Computed values

Ti3BC3 (P4/mmm) by PET-OMAD-S (machine-learned potential) (remark: without LO-TO splitting) => highest zone-center phonon frequency 1345 cm-1
Zn2Ga2S5 (zinc gallium sulfide) (P-3m1) by HSE06+D3 (remark: without LO-TO splitting) => highest zone-center phonon frequency 453 cm-1
Cu2S (P43212) by DFT (PBEsol) (remark: without LO-TO splitting) => highest zone-center phonon frequency 341 cm-1
Hg3GeSe4 (C2) by rVV10 (remark: without LO-TO splitting) => highest zone-center phonon frequency 267 cm-1
Hg5MgS4Te2 (P3m1) by DFT (r2SCAN) (remark: without LO-TO splitting) => highest zone-center phonon frequency 337 cm-1
Al2BP2As (I-4m2), +1% [100] uniaxial strain by DFT (PBEsol) (remark: without LO-TO splitting) => highest zone-center phonon frequency 625 cm-1
Ti-Ag compound Ti2Ag (I4/mmm), +1% [100] uniaxial strain by MACE-MPA-0 (machine-learned potential) (remark: without LO-TO splitting) => highest zone-center phonon frequency 283 cm-1
BeZn2CdS4 (beryllium zinc cadmium sulfide) (P-42m), keeping the BeZn2CdSe4 lattice by DFT (r2SCAN) (remark: without LO-TO splitting) => highest zone-center phonon frequency 362 cm-1
ordered LiMg0.5Zn0.5 (Fm-3m) by vdW-DF-cx (remark: without LO-TO splitting) => highest zone-center phonon frequency 414 cm-1
SrPb2Te3 (strontium lead telluride) (P-3m1) by rev-vdW-DF2 (remark: without LO-TO splitting) => highest zone-center phonon frequency 135 cm-1
ordered Sc0.25Ga0.25Al0.5N (Pmm2), under biaxial strain of +2% in the (001) plane by DFT (PBEsol) (remark: without LO-TO splitting) => highest zone-center phonon frequency 694 cm-1
ordered BaYAs0.5P0.5 (Imma), keeping the Ba2Sc2AsP lattice by DFT (r2SCAN) (remark: without LO-TO splitting) => highest zone-center phonon frequency 259 cm-1